Calculated properties

* amorphous In-Ga-Zn oxide (In:Ga:Zn = 1:3:2), O atom (bonded to 1 In and 3 Zn; to 1 In and 2 Ga without the defect; 3.92 Å from the defect) at interstitial H (charge -1; as a hydroxyl; nearest metals Zn at 2.3 Å, Ga at 2.4 Å, Ga at 2.4 Å, In at 2.8 Å and In at 3.2 Å): LAK on r2SCAN geometries (remark: such values missed their lab check; a learned potential made the glass; metals trap two of the electrons, and in HSE06 such forms are almost never as stable as charge +1; includes a lasting rearrangement of the glass) quadrupole coupling C_Q of ¹⁷O -4.14 MHz
* monoclinic hafnia, carbon at the oxygen position adjacent to the oxygen vacancy, charge -1, spin 1/2, on the O site with 4 Hf at a mean 2.20 Å and the O site with 3 Hf at a mean 2.08 Å, about C1 symmetry, nucleus: C with 4 Hf at 2.09 to 2.17 Å, part of the defect, 4.36 Å from the atom with the most spin: PBEsol on HSE06 geometries isotropic ¹³C hyperfine coupling a 6.59 MHz, axial ¹³C hyperfine coupling b (A∥ = a + 2b) 3.91 MHz, net spin on the atom (in its Voronoi cell) 0.058 electrons
* low-density amorphous InGaZnO₄ (4.75 g/cm³), O atom (bonded to 1 In and 3 Zn at 2.00 to 2.20 Å), pristine, quenched model 3: LAK on r2SCAN geometries (remark: such values missed their lab check; a learned potential made the glass) quadrupole coupling C_Q of ¹⁷O 4.22 MHz
* Mg solute at the Σ13(320)[001] symmetric tilt grain boundary of fcc Cu, sitting substitutionally on Cu positions, solute excess counted as 4.34 solute atoms per nm²: r2SCAN shortest Mg-Cu distance 2.69 Å, Bader charge of the Mg solute 1.59 e, expansion normal to the boundary, relative to the clean one 0.23 Å
* fluorinated (101̄0) facet of wurtzite-phase ZnO carrying 11.9 F per square nanometre, reaction Zn(OH)* + F* → Zn vacancy + ZnF(OH)(g) at a top Zn atom (originally bonded to 4 F and 1 O), surface area of 1.34 nm² per cell: ωB97M-V//r2SCAN+rVV10 (remark: not checked against measurements; the surface is metastable, as it has a lower form) desorption energy of the etch product 2.99 eV
* bare bixbyite Sc₂O₃(111) surface, reaction Sc* + 3 Hacac(g) → Sc vacancy holding 3 H + Sc(acac)3(g) at a top Sc atom (originally bonded to 5 O), surface area of 1.67 nm² per cell: RPBE//r2SCAN+rVV10 (remark: r2SCAN+rVV10 missed its lab check on which materials etch; the last uptake includes an O atom's return to its site) overall reaction energy per atom removed -1.13 eV
* beta-gallium(III) oxide [C2/m, monoclinic], nitrogen at the oxygen position adjacent to a gallium self-interstitial, defect charge 0, O site with CN = 3, host d(O–Ga) = 1.84–1.94 Å: r2SCAN (remark: such values missed their lab check) initial-state O 1s binding-energy shift from the perfect crystal (one atom 2.2 Å from the defect's centre) -0.46 eV, initial-state O 1s binding-energy shift from the perfect crystal (mean over 2 atoms 2.3 Å from the defect's centre) -0.30 eV, initial-state O 1s binding-energy shift from the perfect crystal (mean over 2 atoms 3.1 Å from the defect's centre) -0.11 eV, initial-state O 1s binding-energy shift from the perfect crystal (one atom 3.5 Å from the defect's centre) 0.00 eV, initial-state O 1s binding-energy shift from the perfect crystal (mean over 2 atoms 3.8 Å from the defect's centre) -0.05 eV, initial-state O 1s binding-energy shift from the perfect crystal (mean over 2 atoms 4.1 Å from the defect's centre) 0.17 eV
* amorphous In-Ga mixed oxide with a molar In-to-Ga ratio of 1:1, O atom (bonded to 1 In and 3 Ga; 3.99 Å from the defect) at interstitial H (charge +1; as a hydroxyl; nearest metals Ga at 2.4 Å, In at 2.7 Å, Ga at 2.8 Å, In at 2.9 Å and In at 3.1 Å): r2SCAN (remark: not checked against measurements; a learned potential made the glass; includes a lasting rearrangement of the glass; without the cell's charged background, about 0.2 eV higher per unit of positive charge; with the core hole its sign may differ) initial-state O 1s binding-energy shift (relative to its element's mean in the defect-free film) 0.07 eV, initial-state O 1s binding-energy shift (relative to the same atom without the defect) -0.02 eV
* orthorhombic OsYB₄ [Pbam, orthorhombic], r2SCAN-optimized geometry with lattice parameters c < a < b: r2SCAN + spin-orbit coupling ballistic conductance per area (across the (111) plane) 0.229 ×10¹⁵ S/m²
* a Si vacancy near the interface of SiO2 on the polar faces of 4H-SiC, 3.8 Å into the 4H-SiC from interface 2, the C face, (000-1), of 4H-SiC against SiO2, at a site bonded to 4 C: HISS (remark: one site in one model; a metastable level in HSE06; the defect moves or rebonds away from this site; the same calculation in HSE06 missed its lab check) transition level above valence band of 4H-SiC (+1/-1) 2.15 eV
* hexagonal molybdenum phosphide [P6̄m2, hexagonal], free-standing 0.8 nm thick (0001) film, 5-atomic-layer slab, Mo termination on both surfaces, ordered O overlayer adsorbed on the upper one at a coverage of 5.5 atoms/nm², 300 K, current ∥ [112̄0]: PBEsol + non-self-consistent spin-orbit coupling on rescaled r2SCAN geometries (remark: not checked against measurements; for the clean film: functionals differ widely on its moments) ratio to the clean film's ballistic conductance (along the same crystal direction) 0.600
* the gas-phase reaction GeMe4 + H2S → GeMe3(SH) + CH4: transition-state theory on ωB97M(2)//PBE0-D3(BJ) (remark: not checked against measurements; the barrier from the reactants' complex may be much higher) log10 of the rate per molecule in s⁻¹ under 100 Pa of the co-reactant (200 °C) -20.4, log10 of the rate per molecule in s⁻¹ under 100 Pa of the co-reactant (300 °C) -16.2, log10 of the rate per molecule in s⁻¹ under 100 Pa of the co-reactant (400 °C) -13.2
* AlSb [F-43m], Si on Al's site, charge +1, no free-carrier scattering, 1e20 defects/cm³: PBEsol (partly with r2SCAN force constants) + T-matrix and Boltzmann transport (remark: the same calculation in r2SCAN missed its lab check on dopants that give free carriers) mean phonon-defect scattering rate from the mass change alone (0.5 THz) 6.9e-06 ns⁻¹, mean phonon-defect scattering rate from the mass change alone (1 THz) 0.00015 ns⁻¹, mean phonon-defect scattering rate from the mass change alone (1.5 THz) 0.0023 ns⁻¹, mean phonon-defect scattering rate from the mass change alone (2 THz) 0.0081 ns⁻¹, mean phonon-defect scattering rate from the mass change alone (3 THz) 0.0031 ns⁻¹
* a 3-layer stack of H-MoTe2 in AbA BcB AbA stacking, sites lettered from the bottom, anions in capitals: r2SCAN+rVV10 lattice constant (fixed at the lone layer's) 3.536 Å
* gas-phase dissociation Ta(NtBu)H → Ta(NtBu) + H: CCSD(T)//ωB97X-D3(BJ) (remark: not checked against measurements; a ground state's spin is unsure; lacks the spin-orbit correction) bond dissociation energy at 0 K 2.60 eV
* Zn at the (101̄1)[12̄10] symmetric tilt grain boundary of hcp Ru, solute coverage of one atom per 0.66 nm²: r2SCAN (remark: only its sign was checked against measurements) Rice-Wang change in the work of separation per solute atom (negative if embrittling) (solute at its most stable site on either fracture surface) -0.93 eV, change in the work of separation per area (solute at its most stable site on either fracture surface) -0.23 J/m²
* amorphous mixed oxide of indium, gallium and zinc in the atomic proportions 2:1:1, O atom (of those within 4 Å) whose 1s level changes most at an O vacancy holding two H (charge 0): HSE06 ΔSCF on r2SCAN geometries (remark: not checked against measurements; a learned potential made the glass; some sites include a lasting rearrangement of the glass) core-level O 1s binding-energy shift (relative to its element's mean in the defect-free film, mean over 6 sites) 0.09 eV, core-level O 1s binding-energy shift (relative to its element's mean in the defect-free film, lowest of 6 sites) -0.50 eV, core-level O 1s binding-energy shift (relative to its element's mean in the defect-free film, highest of 6 sites) 0.67 eV, scatter (1σ) of the core-level O 1s binding-energy shift (over 6 sites) 0.41 eV
* SiOCH, modeled as methylated amorphous SiO₂ with 2.8 Si-CH₃ and 1.4 OH per nm², reaction O-H* + benzaldehyde → O-(benzaldehyde·H)*, 10 Pa gas pressure, 1.45 nm² cell: transition-state theory on HSE06-D3(BJ)//r2SCAN+rVV10 (remark: r2SCAN+rVV10 missed its lab check on sticking probabilities; a lower, reacted state exists; one patch of a glass that a learned potential made; the slab may have a lower form) Arrhenius activation energy of the reaction from the adsorbed state (250 °C) 1.66 eV, log10 of the rate constant of the reaction from the adsorbed state in s⁻¹ (250 °C) -3.8, log10 of the reverse rate constant in s⁻¹ (250 °C) -0.6, log10 of the forward rate per site in s⁻¹, ignoring the reverse reaction (250 °C) -9.3
* NiAl [Pm-3m], Ru on Ni's site: r2SCAN + defect scattering theory (remark: not checked against measurements) residual resistivity in the dilute limit 5.93 μΩ cm per at.%
* CH₃N* on Ir(111): RPBE//rev-vdW-DF2 (remark: the same calculation in rev-vdW-DF2 missed its lab check) formation energy (against CH4(g), NH3(g) and H2(g)) 1.18 eV
* otherwise H-covered Si(001)-2×1, reaction SiHCl3(g) → SiHCl2* + Cl* (dissociative adsorption; SiHCl2 goes to the C atom and Cl to the Si atom) at the two atoms of one dimer (bare Si and bare C), 2.36 nm² cell: RPBE//r2SCAN+rVV10 (remark: r2SCAN+rVV10 missed its lab check on barriers) activation barrier (from the adsorbed state) 0.41 eV, transition-state energy (relative to the separated reactants) 0.65 eV, reverse barrier 1.93 eV, overall barrier (largest rise from any state to a later one) 0.65 eV
* 3R-molybdenum disulphide, hydrogen interstitial, atoms exchanged with reservoirs of the pure elements: r2SCAN+rVV10 with HSE06 band edges (remark: a lower state may be missing; not checked against measurements) formation energy with Fermi level in mid gap 1.33 eV, most stable charge with Fermi level in mid gap 1 e
* NiSi2 [Fm-3m], randomly placed C atoms on Si sites, 5.8 per 100 lattice sites, or 9% of the Si sites: r2SCAN on PBEsol geometries (remark: many defects may have changed form on relaxing) density of states at the Fermi level 0.25 states/(eV atom)
* silicon–nickel neutral-atom pair in isolation, pair energy minus the sum of the isolated-atom energies, lowest state found: scalar-relativistic MP2 (remark: not checked against measurements) interaction energy (0.2 Å apart) 7484.6 eV, interaction energy (0.25 Å apart) 4748.7 eV, interaction energy (0.3 Å apart) 3097.2 eV, interaction energy (0.35 Å apart) 2098.6 eV, interaction energy (0.4 Å apart) 1463.2 eV, interaction energy (0.45 Å apart) 1047.3 eV